Computed values

compound & space group & theory & theoretical E$_g$^dir [eV] & experimental value \\
\hline
ZnTe (zinc telluride) & P6$_4$22, #181 & HSE & 1.44 & ZnTe (sphalerite, F-43m): band gap 2.25 eV (at Γ) \\
TlK$_3$Br$_4$ & Pm-3m, #221 & r²SCAN+rVV10 & 3.22 & - \\
Ga$_4$SeS$_5$ & P1, #1 & HSE & 2.55 & - \\
NaCuO2 & Cmcm & r²SCAN+rVV10 & 1.20 & - \\